formula, space group, case, method, remark, result
ordered Si0.25Ge0.75S2, "C2, No. 5", -, LAK, doubtful: it includes the strain energy of another functional's geometry, formation energy per atom -0.5 eV per atom
MnZnO3, "I4/mcm, No. 140", -, DFT-PBE, -, calculated direct band gap 0.315 eV
Pb3STe2, "I4/mmm, No. 139", "ε_[001] = -2.4%, uniaxial", DFT-PBEsol, -, mean atomic volume 30 Å^3/atom
ZrNbO4, "P-4m2, No. 115", -, MACE-MPA-0 (machine-learned potential), -, mean atomic volume 11 Å^3/atom